HSE06 gives the N_O–Y_Ti pair in anatase (titanium dioxide) (charge -1, spin 1/2, about C2v symmetry, nucleus: Ti with 5 O at 1.92 to 1.99 Å and 1 N at 1.97 Å, 1.97 Å from the atom with the most spin, mean of 2 alike) (remark: this charge is never the stable one) a principal ⁴⁷Ti hyperfine value (smallest in size) of 4.18 MHz, a principal ⁴⁷Ti hyperfine value (middle in size) of 4.97 MHz, a principal ⁴⁷Ti hyperfine value (largest in size) of 5.28 MHz and a core-polarization part of the isotropic ⁴⁷Ti hyperfine coupling of -1.62 MHz.